Calculated properties

| crystal | symmetry | case | method | remark | result |
|---|---|---|---|---|---|
| In2Sb2Se3Te3 | C2/m, monoclinic | two-dimensional structure, 1 layer | r2SCAN+D3(BJ) | - | E_f -0.27 eV per atom |
| Pt2PdNi6 | P42/mnm, tetragonal | - | PBEsol+SOC | - | magnetization M 0.54 μB per atom |
| Mg3CdZn2S6 | Cm | - | DD-r2SCANH | - | calculated band gap 3.69 eV |
| BaPd4Bi2 | P42/mnm, tetragonal | neutral antisite Pd on the Ba sublattice (Pd_Ba), 28-atom cell, from the pure elements | DFT-r2SCAN | - | defect formation enthalpy ΔH_f 2.20 eV |
| ordered Ta0.5Nb0.5Pt7 | P4/mmm, tetragonal | neutral Pt vacancy (V_Pt) (site 1 of 5), 32-atom cell, from the pure elements | SevenNet-l3i5 (machine-learned potential) | - | defect formation enthalpy ΔH_f 0.54 eV |
| MnGaGe | I4/mmm, tetragonal | (001) face, 23.0 Å film | DFT-r2SCAN | doubtful | E_surf 0.97 J/m² |
| BaPd2Al9 | P6/mmm, hexagonal | - | MS2 | - | N(E) within ~0.4 eV of E_F 0.344 states/eV per atom |
| ordered AlP0.5As0.5 | R-3m, rhombohedral | (11-20) face, 9.0 Å film | DFT-r2SCAN | - | E_surf 0.74 J/m² |
| YAlO3 | Pnma | Pd substituting for Al, 25% Pd | evGW0@r2SCAN | doubtful | calculated largest gap near E_F 3.033 eV |
| Ti3Pd3GeSi2 | Imm2, orthorhombic | - | optPBE-vdW | doubtful: it includes the strain energy of another functional's geometry | E_f -0.60 eV per atom |
| ordered Cd0.5Zn0.5S | Pmm2, orthorhombic | neutral antisite Zn on the Cd sublattice (Zn_Cd) (site 2 of 2), 24-atom cell, from the pure elements | revTPSS | doubtful: it includes the strain energy of another functional's geometry | defect formation enthalpy ΔH_f -0.38 eV |
| Y5AuTe4 | I4/m | - | r2SCAN+SOC | - | calculated band gap 0.00 eV |
| IrRhIn2 | Fm-3m, cubic | (110) face, 11.3 Å film | HISS+SOC | doubtful: it includes the strain energy of another functional's geometry | E_surf 1.34 J/m² |
| MgCu2-type lanthanum dialuminide | - | Ga incorporated on the Al sublattice (Ga_Al), 1 in 16 | DFT-r2SCAN | - | lattice parameter along the a axis 8.125 angstrom; average of the 6 shortest interatomic distances from the doping site 2.891 angstrom; ΔV_atom/V_atom -0.248 % |
| Mg6YAg4 | P-6m2 | neutral Mg vacancy (4-fold site), 33-atom cell | DFT-r2SCAN | - | average nearest-neighbor outward relaxation at the defect site -0.340 angstrom; displacement d_max of the most displaced host atom 0.639 angstrom |
| Cr3W3Pt2 | R32, rhombohedral | - | DFT (LDA) | doubtful: it includes the strain energy of another functional's geometry | E_f -0.01 eV per atom |
| ordered Si0.5Ge0.4Sn0.1 | C2, monoclinic | neutral antisite Sn on the Si sublattice (Sn_Si) (next to 1 Ge, 2 Si and 1 Sn), 40-atom cell | DFT-HSE06 | - | calculated largest gap near E_F 0.905 eV; calculated energy of the lowest unoccupied state relative to the highest occupied state 0.905 eV |
| hafnium triselenide | P21/m, monoclinic | Mg incorporated on the Hf sublattice (Mg_Hf), 25% Mg | rVV10 | - | N(E) within ~0.4 eV of E_F 0.175 states/eV per atom |
| HfRh2Al5 | I4/mmm, tetragonal | (100) face, 10.1 Å film | DFT-PBEsol | - | E_surf 2.04 J/m² |
| MoCuAl2 | P4/mmm, tetragonal | - | DFT-HSE06 | - | N(E) within ~0.4 eV of E_F 0.239 states/eV per atom; near-E_F spin polarization 29.38 %; G_VRH 98.51 GPa; isotropic Young's modulus in the Voigt–Reuss–Hill (VRH) scheme 244.4 GPa; elastic tensor component C11 270.5 GPa; elastic tensor component C12 91.27 GPa |
| WCoGe | P31m | Sn substituting for Ge (9-fold site), 1 in 9 | DFT-r2SCAN | - | lattice parameter along the a axis 6.025 angstrom; c lattice constant 3.901 angstrom; average of the 9 shortest interatomic distances from the doping site 2.602 angstrom; ΔV_atom/V_atom 2.156 % |
| TiCu3 | Pm-3m, cubic | - | DFT (LDA) | - | N(E) within ~0.4 eV of E_F 1.444 states/eV per atom; near-E_F spin polarization 8.13 %; maximum local spin moment 0.379 Bohr magnetons |
| VSnSe4 | P-1, triclinic | - | r2SCAN+rVV10 | - | calculated band gap 0.00 eV |
| MgZrPd | P31m, trigonal | neutral antisite Pd on the Mg sublattice (Pd_Mg), 27-atom cell, from the pure elements | DFT-PBEsol | - | defect formation enthalpy ΔH_f -0.84 eV |
| SnPt3Se8 | P-3m1, trigonal | - | r2SCAN+SOC | - | N(E) within ~0.4 eV of E_F 0.136 states/eV per atom |
| Zr6PtPd | I4/mmm, tetragonal | (100) face, 4.7 Å film | MACE-MPA-0 (machine-learned potential) | - | E_surf 1.38 J/m² |
| WAlO4 | C2/m | In substituting for Al, 1 in 8 | DFT-r2SCAN | - | lattice parameter along the a axis 9.213 angstrom; b lattice parameter 5.757 angstrom; c lattice constant 4.605 angstrom; average of the 6 shortest interatomic distances from the doping site 2.114 angstrom; ΔV_atom/V_atom 2.716 % |
| La4Ge2As | I-42d, tetragonal | Sb incorporated on the As sublattice (Sb_As), 1 in 4 | DFT-HSE06 | - | N(E) within ~0.4 eV of E_F 0.631 states/eV per atom |
| YHfTiRh3 | I4/mmm, tetragonal | - | SevenNet-0 (machine-learned potential) | - | ω_max(Γ) of the simulation cell 189.0 cm⁻¹; enthalpy of mixing ΔH_mix from the P4/mmm end members YHf2Rh3 and YTi2Rh3 6.034 meV per atom |
| Ga2Te5 | Cmc21 | - | PET-OMAD-S+D3(BJ) (machine-learned potential) | - | E_f -0.18 eV per atom |
| NaMg15C24 | Cm, monoclinic | - | DFT-r2SCAN | doubtful: the moment doesn't fit the electron count, so bands are partly filled on this k-mesh | maximum local spin moment 0.049 Bohr magnetons |
| Ca2SnGeTe4 | P2/m, monoclinic | Sb incorporated on the Sn sublattice (Sb_Sn), 1 in 4 | r2SCAN+rVV10 | - | substitution energy 1.59 eV |